## rhombohedral gold tin phosphide (Au4SnP10) (R3m)
r2SCAN + SOC results
remark: The undoped crystal's own electrons and holes change the coefficient by 10 μV/K or more up to 10²⁰ per cm³ at 300 K, up to 10²⁰ at 600 K and up to 10²¹ at 900 K, and the second set's often at heavier doping and lower temperature too. Those values, of which some even have their sign reversed, hang on the overlap, and on giving electrons and holes the same relaxation time. r2SCAN can close a real gap. HSE06 gives these bands no gap
intrinsic Seebeck coefficient at 300 K with DOS scattering: -12 μV/K
intrinsic Seebeck coefficient at 600 K with DOS scattering: -17 μV/K
intrinsic Seebeck coefficient at 900 K with DOS scattering: -21 μV/K

## tetragonal lead sulfide (PbS2) (I4/mcm)
r2SCAN + SOC results
remark: The undoped crystal's own electrons and holes change the coefficient by 10 μV/K or more up to 10¹⁸ per cm³ at 300 K, up to 10¹⁹ at 600 K and up to 10¹⁹ at 900 K, and the second set's often at heavier doping and lower temperature too. Those values, of which some even have their sign reversed, hang on the gap, and on giving electrons and holes the same relaxation time. r2SCAN usually makes a gap too narrow. HSE06 gives these bands a gap of 0.25 eV
intrinsic Seebeck coefficient at 300 K with DOS scattering: 94 μV/K
intrinsic Seebeck coefficient at 600 K with DOS scattering: 75 μV/K
intrinsic Seebeck coefficient at 900 K with DOS scattering: 59 μV/K

## Sr2CaAsN (Imma)
r2SCAN + SOC results
remark: The undoped crystal's own electrons and holes change the coefficient by 10 μV/K or more up to 10¹⁸ per cm³ at 900 K, and the second set's often at heavier doping and lower temperature too. Those values hang on the gap, and on giving electrons and holes the same relaxation time. r2SCAN usually makes a gap too narrow. HSE06 gives these bands a gap of 1.09 eV
intrinsic Seebeck coefficient at 600 K with DOS scattering: -467 μV/K
intrinsic Seebeck coefficient at 900 K with DOS scattering: -353 μV/K

## trigonal PtSeS (P3m1)
HSE06 + SOC results
intrinsic Seebeck coefficient at 300 K with DOS scattering: -113 μV/K
intrinsic Seebeck coefficient at 600 K with DOS scattering: 81 μV/K
intrinsic Seebeck coefficient at 900 K with DOS scattering: 115 μV/K

## tetragonal magnesium mercury sulfide (MgHgS2) (P-4m2)
r2SCAN + SOC results
intrinsic Seebeck coefficient at 900 K with DOS scattering: -825 μV/K

## Cu2CdSiSeS3 (Cm)
r2SCAN + SOC results
remark: The undoped crystal's own electrons and holes change the coefficient by 10 μV/K or more up to 10¹⁸ per cm³ at 900 K, and the second set's often at heavier doping and lower temperature too. Those values hang on the gap, and on giving electrons and holes the same relaxation time. r2SCAN usually makes a gap too narrow. HSE06 gives these bands a gap of 2.08 eV
intrinsic Seebeck coefficient at 900 K with DOS scattering: -654 μV/K

## orthorhombic Ag2HgGeO4 (Fmm2)
r2SCAN + SOC results
remark: The undoped crystal's own electrons and holes change the coefficient by 10 μV/K or more up to 10²¹ per cm³ at 300 K, up to 10²¹ at 600 K and up to 10²¹ at 900 K, and the second set's often at heavier doping and lower temperature too. Those values, of which some even have their sign reversed, hang on the overlap, and on giving electrons and holes the same relaxation time. r2SCAN can close a real gap. HSE06 gives these bands a gap of 0.81 eV
intrinsic Seebeck coefficient at 300 K with DOS scattering: -51 μV/K
intrinsic Seebeck coefficient at 600 K with DOS scattering: -42 μV/K
intrinsic Seebeck coefficient at 900 K with DOS scattering: -43 μV/K

## monoclinic Cu2ZrSe2S (C2/m)
r2SCAN + SOC results
remark: The undoped crystal's own electrons and holes change the coefficient by 10 μV/K or more up to 10¹⁸ per cm³ at 600 K and up to 10¹⁹ at 900 K, and the second set's often at heavier doping and lower temperature too. Those values, of which some even have their sign reversed, hang on the gap, and on giving electrons and holes the same relaxation time. r2SCAN usually makes a gap too narrow. HSE06 gives these bands a gap of 1.15 eV
intrinsic Seebeck coefficient at 300 K with DOS scattering: 322 μV/K
intrinsic Seebeck coefficient at 600 K with DOS scattering: -57 μV/K
intrinsic Seebeck coefficient at 900 K with DOS scattering: -145 μV/K

## orthorhombic scandium sulfide (Sc2S3) (Fddd)
HSE06 + SOC results
intrinsic Seebeck coefficient at 900 K with DOS scattering: -377 μV/K

## perovskite BaZrS3 (Pnma)
r2SCAN + SOC results
remark: The undoped crystal's own electrons and holes change the coefficient by 10 μV/K or more up to 10¹⁸ per cm³ at 900 K, and the second set's often at heavier doping and lower temperature too. Those values hang on the gap, and on giving electrons and holes the same relaxation time. r2SCAN usually makes a gap too narrow. HSE06 gives these bands a gap of 1.75 eV
intrinsic Seebeck coefficient at 900 K with DOS scattering: -742 μV/K

## Ga7AlSb8 (F-43m)
HSE06 + SOC results
intrinsic Seebeck coefficient at 600 K with DOS scattering: -582 μV/K
intrinsic Seebeck coefficient at 900 K with DOS scattering: -353 μV/K

## YAg2SbS4 (P2/m)
HSE06 + SOC results
intrinsic Seebeck coefficient at 600 K with DOS scattering: 64 μV/K
intrinsic Seebeck coefficient at 900 K with DOS scattering: -22 μV/K

## monoclinic strontium copper zirconium sulfide (Sr2Cu2ZrS5) (C2/m)
r2SCAN + SOC results
remark: The undoped crystal's own electrons and holes change the coefficient by 10 μV/K or more up to 10¹⁸ per cm³ at 300 K, up to 10¹⁹ at 600 K and up to 10²⁰ at 900 K, and the second set's often at heavier doping and lower temperature too. Those values, of which some even have their sign reversed, hang on the gap, and on giving electrons and holes the same relaxation time. r2SCAN usually makes a gap too narrow. HSE06 gives these bands a gap of 0.91 eV
intrinsic Seebeck coefficient at 300 K with DOS scattering: -209 μV/K
intrinsic Seebeck coefficient at 600 K with DOS scattering: -143 μV/K
intrinsic Seebeck coefficient at 900 K with DOS scattering: -127 μV/K

## 3R-AgInO2
r2SCAN + SOC results
remark: The undoped crystal's own electrons and holes change the coefficient by 10 μV/K or more up to 10¹⁸ per cm³ at 600 K and up to 10¹⁹ at 900 K, and the second set's often at heavier doping and lower temperature too. Those values, of which some even have their sign reversed, hang on the gap, and on giving electrons and holes the same relaxation time. r2SCAN usually makes a gap too narrow. HSE06 gives these bands a gap of 1.61 eV
intrinsic Seebeck coefficient at 600 K with DOS scattering: -557 μV/K
intrinsic Seebeck coefficient at 900 K with DOS scattering: -367 μV/K

## Al4SbAs3 (P-43m)
HSE06 + SOC results
intrinsic Seebeck coefficient at 600 K with DOS scattering: -945 μV/K
intrinsic Seebeck coefficient at 900 K with DOS scattering: -645 μV/K

## tetragonal zinc gallium aluminum telluride (ZnGaAlTe4) (I-4)
r2SCAN + SOC results
intrinsic Seebeck coefficient at 600 K with DOS scattering: -692 μV/K
intrinsic Seebeck coefficient at 900 K with DOS scattering: -450 μV/K

## YMgIn (P-62m)
r2SCAN + SOC results
remark: The undoped crystal's own electrons and holes change the coefficient by 10 μV/K or more up to 10²⁰ per cm³ at 300 K, up to 10²¹ at 600 K and up to 10²¹ at 900 K, and the second set's often at heavier doping and lower temperature too. Those values, of which some even have their sign reversed, hang on the overlap, and on giving electrons and holes the same relaxation time. r2SCAN can close a real gap. HSE06 gives these bands no gap
intrinsic Seebeck coefficient at 300 K with DOS scattering: 11 μV/K
intrinsic Seebeck coefficient at 600 K with DOS scattering: 16 μV/K
intrinsic Seebeck coefficient at 900 K with DOS scattering: 15 μV/K

## tetragonal Ba2Ca2BiPO (I4mm)
HSE06 + SOC results
intrinsic Seebeck coefficient at 300 K with DOS scattering: -258 μV/K
intrinsic Seebeck coefficient at 600 K with DOS scattering: -140 μV/K
intrinsic Seebeck coefficient at 900 K with DOS scattering: -82 μV/K

## ZrPdGe (Pnma)
HSE06 + SOC results
intrinsic Seebeck coefficient at 300 K with DOS scattering: -19 μV/K
intrinsic Seebeck coefficient at 600 K with DOS scattering: -31 μV/K
intrinsic Seebeck coefficient at 900 K with DOS scattering: -32 μV/K

## trigonal GaGeSb (P-3m1)
r2SCAN + SOC results
remark: The undoped crystal's own electrons and holes change the coefficient by 10 μV/K or more up to 10²⁰ per cm³ at 300 K, up to 10²⁰ at 600 K and up to 10²⁰ at 900 K, and the second set's often at heavier doping and lower temperature too. Those values hang on the overlap, and on giving electrons and holes the same relaxation time. r2SCAN can close a real gap. HSE06 gives these bands no gap
intrinsic Seebeck coefficient at 300 K with DOS scattering: -24 μV/K
intrinsic Seebeck coefficient at 600 K with DOS scattering: -43 μV/K
intrinsic Seebeck coefficient at 900 K with DOS scattering: -51 μV/K

## Sr2MgP2 (Cmc21)
r2SCAN + SOC results
intrinsic Seebeck coefficient at 900 K with DOS scattering: -830 μV/K

## TaRuSb (F-43m)
HSE06 + SOC results
intrinsic Seebeck coefficient at 600 K with DOS scattering: -920 μV/K
intrinsic Seebeck coefficient at 900 K with DOS scattering: -634 μV/K

## orthorhombic Sr2Si (Pnma)
r2SCAN + SOC results
remark: The undoped crystal's own electrons and holes change the coefficient by 10 μV/K or more up to 10¹⁸ per cm³ at 600 K and up to 10¹⁹ at 900 K, and the second set's often at heavier doping and lower temperature too. Those values, of which some even have their sign reversed, hang on the gap, and on giving electrons and holes the same relaxation time. r2SCAN usually makes a gap too narrow. HSE06 gives these bands a gap of 0.83 eV
intrinsic Seebeck coefficient at 600 K with DOS scattering: -522 μV/K
intrinsic Seebeck coefficient at 900 K with DOS scattering: -351 μV/K

## Mg2HfTiN4 (P2/m)
r2SCAN + SOC results
remark: The undoped crystal's own electrons and holes change the coefficient by 10 μV/K or more up to 10¹⁸ per cm³ at 900 K, and the second set's often at heavier doping and lower temperature too. Those values hang on the gap, and on giving electrons and holes the same relaxation time. r2SCAN usually makes a gap too narrow. HSE06 gives these bands a gap of 1.54 eV
intrinsic Seebeck coefficient at 600 K with DOS scattering: -197 μV/K
intrinsic Seebeck coefficient at 900 K with DOS scattering: -200 μV/K